- gold(I) sulfate (Ccce): r2SCAN+D4 cell volume per atom 17 Å³ per atom
- SrGeH6 (R-3m): r2SCAN+rVV10 mass density 3.41 g/cc, E_hull (compound itself excluded from the hull) 152 meV atom⁻¹, cohesive energy per atom 2.61 eV per atom
- K3Nb3O6(BO3)2 (P31m): r2SCAN (remark: without LO-TO splitting) top zone-centre optical mode 1329 1/cm
- CaGa2Se2Br2 (P3m1): r2SCAN r2SCAN electronic dielectric constant 5.10
- B4P4N4Se3 (Cm): r2SCAN calculated band gap 2.2 eV
- TbNiIn2 (Cmcm): PBEsol, quasi-harmonic to first order αL (directional mean, 300 K, PBEsol) 13.3 ×10⁻⁶ K⁻¹, DFT-PBEsol average linear TEC in the range 300–1000 K 13.7 ×10⁻⁶ K⁻¹, average Grüneisen parameter at 300 K (PBEsol) 1.78, αV BT (300 K, PBEsol) 3.60 MPa/K
- YScS2 (P6_3/mmc): anisotropic Eliashberg theory in r2SCAN Tc within anisotropic Migdal-Eliashberg theory at the r2SCAN level 1.5 K
- Mn3AuZn (I4mm): r2SCAN maximum local magnetic moment 3.97 Bohr magnetons, volume magnetization μ0M 0.56 T, Fermi-level spin polarization magnitude 29 %, lowest energy among non-FM spin configurations, referenced to FM -186 meV per magnetic atom